Calculated properties

## CaFI in P4/nmm, #129
r2SCAN results
density: 4.136 g/cm³
mean distance to the nearest neighbour: 2.675 Å
lattice constant a: 4.014 Å
lattice constant c: 9.269 Å
mean distance from the Ca site to its 4 nearest neighbours: 2.371 Å

## Mg2Zn3CdO6 in P1, #1
r2SCAN results
density: 5.035 g/cm³
mean distance to the nearest neighbour: 1.981 Å
lattice constant a: 5.673 Å
lattice constant b: 5.679 Å
lattice constant c: 5.682 Å
mean distance from Zn to its 4 nearest neighbours: 1.984 Å

## Ba2MgO2Cl2 in C2/m, #12
r2SCAN results
density: 4.194 g/cm³
mean distance to the nearest neighbour: 2.357 Å
lattice constant a: 12.20 Å
lattice constant b: 4.100 Å
lattice constant c: 7.411 Å
β of the conventional cell: 120.8 °

## Y4HfZr3Sb4 in C2/m
r2SCAN results
density: 7.081 g/cm³
mean distance to the nearest neighbour: 3.062 Å
lattice constant a: 6.044 Å
lattice constant b: 16.63 Å
lattice constant c: 6.043 Å
β of the conventional cell: 90.17 °

## Ta2P2TeSe in C2, #5
r2SCAN results
density: 9.297 g/cm³
mean distance to the nearest neighbour: 2.646 Å
mean distance from Se to its 4 nearest neighbours: 2.829 Å
mean distance from Te to its 4 nearest neighbours: 2.841 Å

## Al5PN2Sb2 in Imm2
r2SCAN results
density: 4.001 g/cm³
mean distance to the nearest neighbour: 2.171 Å
lattice constant a: 3.583 Å
lattice constant b: 3.629 Å
lattice constant c: 27.92 Å
mean distance from the N site to its 4 nearest neighbours: 1.980 Å

## Nb3Pd in Pm-3n, #223
r2SCAN results
density: 9.231 g/cm³
mean distance to the nearest neighbour: 2.664 Å
lattice constant a: 5.175 Å
mean distance from the Nb site to its 14 nearest neighbours: 3.007 Å

## YCuZnAl in R3m, #160
r2SCAN results
density: 5.456 g/cm³
mean distance to the nearest neighbour: 2.601 Å
lattice constant a: 4.201 Å
lattice constant c: 14.63 Å
mean distance from the Y site to its 14 nearest neighbours: 3.217 Å

## ordered Cd0.5Hg0.5Te in P-4m2, #115, m/n superlattice, m = 3, n = 3
r2SCAN results
density: 6.667 g/cm³
mean distance to the nearest neighbour: 2.841 Å
lattice constant a: 4.651 Å
lattice constant c: 19.62 Å
mean distance from Cd to its 4 nearest neighbours: 2.840 Å
mean distance from Hg to its 4 nearest neighbours: 2.846 Å

## Sc2GaN3 in Immm, #71
PBEsol results
density: 5.226 g/cm³
mean distance to the nearest neighbour: 2.169 Å
lattice constant a: 3.111 Å
lattice constant b: 4.467 Å
lattice constant c: 9.222 Å
mean distance from the Ga site to its 6 nearest neighbours: 2.182 Å

## SrAu2Sn in R-3m, #166
r2SCAN results
density: 9.719 g/cm³
mean distance to the nearest neighbour: 2.953 Å
lattice constant a: 4.726 Å
lattice constant c: 15.91 Å
mean distance from the Sn site to its 6 nearest neighbours: 2.828 Å

## MgRh2AgB in P4/mmm, #123
r2SCAN results
density: 8.136 g/cm³
mean distance to the nearest neighbour: 2.233 Å
lattice constant a: 4.100 Å
lattice constant c: 4.234 Å
mean distance from the Ag site to its 2 nearest neighbours: 2.117 Å